compound, system, functional, remark, result
pristine W(110), "reaction PhPO3H2 → C6H6O3P* + H* (by C-H scission; PhPO3H2 = phenylphosphonic acid), surface cell area 1.13 nm², p = 10 Pa", transition-state theory on rev-vdW-DF2//r2SCAN+rVV10, this method missed its lab check on sticking probabilities; with estimated vibrations, "lg(k/s⁻¹) for the reaction starting from the adsorbed state, 250 °C 5.2"
H-terminated Si(100)-(2×1) (one H per dimer atom), "surface Si atom (bonded to H and 2 Si, and to C of the adsorbate; 0.1 Å above the adsorbate-free surface's top heavy atom) beside reacted CO2 (inserted into a surface Si-Si bond), coverage 0.85 × 10¹⁴ cm⁻²", r2SCAN on r2SCAN+rVV10 geometries, other products may be lower, initial-state Bader charge of Si (no core hole) 1.24 e; Bader charge of Si with the core hole (hole charge included) 0.01 e
amorphous indium gallium oxide with an atomic In:Ga ratio of 1:5, "Ga atom (neighbours O at 1.92, 1.95, 1.97, 1.99, 2.10 and 2.32 Å; nearest metal Ga at 3.13 Å), pristine structure from quench run 2", HSE06 ΔSCF on r2SCAN geometries, not checked against measurements; a learned potential made the glass, Ga 2p core-level shift (CLS) from the mean Ga binding energy in the pristine film 0.30 eV
bare C54-TiSi2(001), "Si atom (bonded to H and 3 Cl) of intact adsorbed SiHCl3, coverage 0.64 per nm²", r2SCAN ΔSCF on r2SCAN+rVV10 geometries, "not checked against measurements; the thin slab distorts; the surface is metastable, as it has a lower form; at best metastable, as a reacted form is lower", "Si 2p3/2 binding energy shift vs. gaseous SiHCl₃ (reference Si bonded to H and 3 Cl) after adding the work function of the surface without the adsorbate -2.54 eV; initial-state part of the Si 2p3/2 shift (relative to Si bonded to H and 3 Cl in gaseous SiHCl3, after adding the adsorbate-free surface's work function) 0.70 eV; final-state (screening) part of the Si 2p3/2 shift (relative to Si bonded to H and 3 Cl in gaseous SiHCl3, after adding the adsorbate-free surface's work function) -3.24 eV"